Calculated properties

Calculations on the gas-phase ligand exchange Rh(Me-amd)(CO)2 + Si2H6 → RhH(CO)2 + CH3NC(CH3)N(CH3)SiH2SiH3 (Me-amd: N,N'-dimethylacetamidinate) with ωB97X-D3(BJ) yield a reaction entropy ΔSr (298 K, 1 bar) of 31.5 J/(mol K) and a ΔZPVE from reactants to products of 0.1 kJ/mol.

With r²SCAN+rVV10, we obtain for the band of the C-H stretch of CH3 bonded to N (the higher in wavenumber of 2 such; 2 modes per cell) at the reacting site before the step NMe2* + H* → HNMe2 (earlier: HNMe2 dissociates at a bond to H) on adsorbate-free Rh(111) (cell area 1.0 nm²) an avg. bond length (stretching bonds) of 1.098 angstrom and a Cartesian force constant of the bonded pair projected onto the bond axis of 28.6 eV/Å².

Calculations on the dissociation of Mo(NH₂)(PF₃)₂* into Mo(NH₂)(PF₃)* and PF₃* on Mo/N-terminated β-Mo₂N(001) with r²SCAN+rVV10//rev-vdW-DF2 (remark: this method puts whole depositions too far uphill) yield a ΔE_rxn (species adsorbed separately) of 0.16 eV.

Calculations on the reaction HBr(g) → HBr(surface, split or whole) on otherwise clean, siloxane-terminated (0001) surface of α-quartz SiO₂ at an adsorbed HBr coverage of 7.0 nm⁻² (1.44 nm² surface cell) with RPBE//r²SCAN+rVV10 (remark: not checked against measurements; a rebuilt layer, which a real surface needn't reach) yield a mean reaction energy between zero coverage and this coverage of -0.22 eV and an average ΔE of reaction over the coverage range from 4.9 per nm² to the present coverage of 0.04 eV.

With PBEsol on HSE06 geometries, we obtain for Zn on Hf's site in HfSiO4 (space group I41/amd) (charge -1, spin 1/2, about Cs symmetry, nucleus: Hf with 8 O at 2.08 to 2.30 Å, 2.16 Å from the atom with the most spin) (remark: this charge is never the stable one) a Voronoi spin population of the atom of -0.007 electrons.

Calculations on a Ga atom (with a share of the trapped electrons; neighbours O at 1.88 and 2.14 Å; H at 1.61 Å; nearest metal Zn at 2.46 Å; 1.19 Å from the defect) at an O vacancy with one H 2.2 Å away (charge -1; as H on metal; the missing O was bonded to 2 Ga and 1 Zn; the metals nearest to the vacant site are Ga at 1.2 Å, Zn at 1.9 Å, Ga at 2.4 Å, Ga at 2.7 Å and Zn at 3.1 Å) in amorphous Ga-Zn oxide (Ga:Zn = 2:1) with HSE06 ΔSCF on r²SCAN geometries (remark: not checked against measurements; a learned potential made the glass; metals trap two of the electrons; without the cell's charged background, about 0.2 eV higher per unit of positive charge) yield a Ga 2p core-level shift (CLS) from the mean Ga binding energy in the pristine film of -0.63 eV.

Calculations on the F–Si complex (FO–SiLa) in hexagonal La₂O₃ (space group P-3m1) (q = +2, O site (6 × La, 2.73 Å)) with DFT-r2SCAN yield a Bader atomic charge at a single O site (distance to defect centre: 3.5 Å) of -1.36 e, a Bader atomic charge at a single La site (distance to defect centre: 4.2 Å) of 2.10 e, a Bader atomic charge at a single La site (distance to defect centre: 4.3 Å) of 2.11 e, an O Bader charge (mean of 2 atoms, 4.4 Å from defect centre) of -1.36 e and a La Bader charge (mean of 2 atoms, 5.0 Å from defect centre) of 2.12 e.

With harmonic transition-state theory on r²SCAN+rVV10//rev-vdW-DF2, we obtain for the decomposition of surface-bound RuCl₂(CO)₃ to surface-bound RuCl(CO)₃ and Cl on Ru(0001) with 7.9 coadsorbed NH per nm² (surface cell area 1.02 nm²) (remark: the same calculation in rev-vdW-DF2 missed its lab check on clean surfaces' barriers; the layer rearranges into a higher form than its reference, and a lower one may exist; the barrier may be too high, as the path starts above the reactants' lowest state; may be too fast, as any rise to the separated fragments isn't counted) a log10(k1/s⁻¹), forward step, T = 200 °C of 4.9, a log10(k1/s⁻¹), forward step, T = 300 °C of 6.4 and a log10(k1/s⁻¹), forward step, T = 400 °C of 7.4.